* monolayer MoS2, with one top S in 16 missing, etch step HBr(g) → Br (on 1 Mo) + H (on 2 Mo) (HBr splitting its H-Br bond, starting over Mo and S), simulation cell with a 1.40 nm² cross-section parallel to the surface: RPBE//r²SCAN+rVV10 (remark: not checked against measurements) adsorption energy before reaction (negative if bound) 0.13 eV, reaction energy (from the separated reactants to the product) 0.65 eV
* F-covered α-cristobalite SiO$_2$(101), 4.9 F per nm², ligand transfer F* + AlCl2(CH3) → Cl* + AlFCl(CH3), which hands Cl to a top Si atom (originally bonded to 3 O and 1 F), simulation cell with a 1.63 nm² cross-section parallel to the surface: RPBE//r²SCAN+rVV10 (remark: not checked against measurements) adsorption energy before reaction (negative if bound) 0.08 eV, reaction energy (from the separated reactants to the separated products) 0.29 eV, reaction energy (from the separated reactants to the adsorbed products, before desorption) 1.09 eV, desorption energy of the gaseous product -0.79 eV
* clean Si(001)-2×1, reaction SiH3Cl(g) → SiH2Cl* + H* (dissociative adsorption; SiH2Cl goes to the Ge atom and H to the Si atom) at neighbouring atoms of two dimers in one row (bare Si and bare Ge), 2.36 nm² cell: HSE06-D3(BJ)//r²SCAN+rVV10 (remark: not checked against measurements) adsorption energy before reaction (negative if bound) -0.61 eV
* hydroxylated β-Ga$_2$O$_3$(010) with 5.8 terminal and 5.8 bridging OH/nm², reaction O-H* + MgCp2 → O-Mg(C5H5)* + CpH (first ligand exchange), cell cross-section 1.37 nm² parallel to the surface: r²SCAN+rVV10 (remark: not checked against measurements) adsorption energy before reaction (negative if bound) -1.68 eV, reaction energy (from the separated reactants to the separated products) -1.29 eV, reaction energy (from the separated reactants to the separated products, at the best site found) -1.88 eV, reaction energy (from the separated reactants to the adsorbed products, before desorption) -2.04 eV, desorption energy of the gaseous product 0.75 eV
* β-Si$_3$N$_4$(10$\bar{1}$0) with NH$_2$ and NH coverages of 4.5 and 4.5 nm⁻², etch step (*N)3Si(OH) + H2O(g) → (*N)2Si(OH)2 + *NH (H2O breaking the Si-N back bond), computational cell spanning 1.32 nm² in the surface plane: HSE06-D3(BJ)//r²SCAN+rVV10 (remark: not checked against measurements) adsorption energy before reaction (negative if bound) -0.60 eV, reaction energy (from the separated reactants to the product, at the best site found) -0.18 eV
* hydroxylated HfO$_2$ (monoclinic) (001), 7.6 bridging OH/nm^2, reaction O-H* + Sn(NMe2)4 → O-Sn(NMe2)3* + HNMe2 (first ligand exchange), cell cross-section 1.06 nm² parallel to the surface: RPBE//r²SCAN+rVV10 (remark: not checked against measurements) adsorption energy before reaction (negative if bound) 1.18 eV, reaction energy (from the separated reactants to the separated products) 0.42 eV, reaction energy (from the separated reactants to the separated products, at the best site found) 0.12 eV, reaction energy (from the separated reactants to the adsorbed products, before desorption) 0.99 eV, desorption energy of the gaseous product -0.57 eV
* otherwise H-terminated Si(110), reaction SbH3(g) → SbH2* + H* (dissociative adsorption) at two bonded surface atoms (bare Si and bare Si), cell cross-section 1.25 nm² parallel to the surface: HSE06-D3(BJ)//r²SCAN+rVV10 (remark: not checked against measurements) adsorption energy before reaction (negative if bound) -0.68 eV, reaction energy (from the separated reactants to the product) -2.93 eV
* pristine (001) facet of anatase TiO$_2$, etch step *TiF + HF(g) → *TiF-F + H (on 1 OH) (HF splitting its H-F bond; once the site has reacted with 1 HF), simulation cell with a 1.28 nm² cross-section parallel to the surface: r²SCAN+rVV10 (remark: not checked against measurements) adsorption energy before reaction (negative if bound) -0.76 eV, reaction energy (from the separated reactants to the product) -1.02 eV
* Ge(111) covered by 1 ML Cl (one per top Ge atom), etch step (*Ge)GeCl3 + HCl(g) → *GeH + GeCl4(g) (HCl breaking the last Ge-Ge back bond; once the site has reacted with 2 HCl), simulation cell with a 1.25 nm² cross-section parallel to the surface: r²SCAN+rVV10 (remark: not checked against measurements; includes the strain of a crowded layer) adsorption energy before reaction (negative if bound) -0.18 eV
* fluorinated alpha-Al$_2$O$_3$(0001), 10.2 F/nm², ligand transfer F* + SiCl2(CH3)2 → Cl* + SiFCl(CH3)2, which hands Cl to a top Al atom (originally bonded to 2 O and 2 F), simulation cell with a 1.37 nm² cross-section parallel to the surface: rev-vdW-DF2//r²SCAN+rVV10 (remark: not checked against measurements; the starting site has a lower form) adsorption energy before reaction (negative if bound) -0.56 eV, reaction energy (from the separated reactants to the separated products) -0.22 eV, reaction energy (from the separated reactants to the adsorbed products, before desorption) -0.52 eV, desorption energy of the gaseous product 0.29 eV
* 4H-SiC(0001) surface with each topmost Si atom capped by one OH, etch step (*C)3Si(OH) + HF(g) → (*C)2SiF(OH) + *CH (HF breaking the Si-C back bond), computational cell spanning 0.98 nm² in the surface plane: rev-vdW-DF2//r²SCAN+rVV10 (remark: not checked against measurements; on the hexagonally stacked one of this polytype's two terraces) adsorption energy before reaction (negative if bound) -0.50 eV, reaction energy (from the separated reactants to the product) 1.50 eV
* clean GaAs(001)-β2(2×4), reaction AsH3(g) → AsH2* + H* (dissociative adsorption; AsH2 goes to the Ga atom and H to the As atom) at a threefold atom at the trench's edge and the dimer atom that it bears (bare Ga and bare As), cell cross-section 2.55 nm² parallel to the surface: rev-vdW-DF2//r²SCAN+rVV10 (remark: not checked against measurements) adsorption energy before reaction (negative if bound) -0.52 eV, reaction energy (from the separated reactants to the product) -0.75 eV
* clean (110)-oriented Al$_{0.5}$Ga$_{0.5}$As surface, reaction AsH3(g) → AsH2* + H* (dissociative adsorption; AsH2 goes to the Ga atom and H to the As atom) at two bonded surface atoms (bare Ga and bare As), cell cross-section 1.36 nm² parallel to the surface: ωB97M-V//r²SCAN+rVV10 (remark: not checked against measurements; one random arrangement of the alloy) adsorption energy before reaction (negative if bound) -0.68 eV, reaction energy (from the separated reactants to the product) -0.71 eV
* adsorbate-free W(110), reaction Hf(NMe2)4 → Hf(NMe2)3* + NMe2* (dissociative adsorption), cell cross-section 1.13 nm² parallel to the surface: rev-vdW-DF2//r²SCAN+rVV10 (remark: not checked against measurements) adsorption energy before reaction (negative if bound) -3.41 eV, reaction energy (from the separated reactants to the product) -3.01 eV, reaction energy (from the separated reactants to the product, at the best site found) -3.64 eV
* NH$_2$/H-terminated AlN(10$\bar{1}$0) (one NH$_2$ per surface Al, one H per surface N), reaction N-H* + GaMe3 → N-GaMe2* + CH4 (first ligand exchange), calculated in a cell of 0.93 square nanometers: RPBE//r²SCAN+rVV10 (remark: not checked against measurements) adsorption energy before reaction (negative if bound) 0.23 eV, reaction energy (from the separated reactants to the separated products) -0.24 eV, reaction energy (from the separated reactants to the separated products, at the best site found) -0.58 eV, reaction energy (from the separated reactants to the adsorbed products, before desorption) 0.04 eV